Calculations on the As–Mg complex (As_C–Mg_C) in C [Fd3̄m] (charge 0, spin 1/2, about C3v symmetry, nucleus: C with 4 C at 1.54 to 1.57 Å, 3.4 Å from the atom with the most spin, mean of 3 alike) with PBEsol on HSE06 geometries yield an isotropic ¹³C hyperfine coupling constant of 10.7 MHz, a dipolar part of the ¹³C hyperfine interaction, (A∥ − A_iso)/2 of 0.65 MHz and a N↑ − N↓ in the atom's Voronoi cell of 0.006 electrons. With HSE, we obtain for the Al–Al complex (Al_Si–Al_Si) in 3C-SiC (3C polytype, charge -1, spin 1/2, about C2v symmetry, nucleus: C with 3 Si at 1.85 to 1.87 Å and 1 Al at 2.01 Å, 3.13 Å from the atom with the most spin, mean of 2 alike) an isotropic ¹³C hyperfine coupling constant of 19.8 MHz, a dipolar part of the ¹³C hyperfine interaction, (A∥ − A_iso)/2 of 12.2 MHz, a N↑ − N↓ in the atom's Voronoi cell of 0.117 electrons, a site-projected net spin of s character (PAW sphere) of 0.005 electrons and a p-projected spin magnetization within the atom's PAW sphere of 0.068 electrons.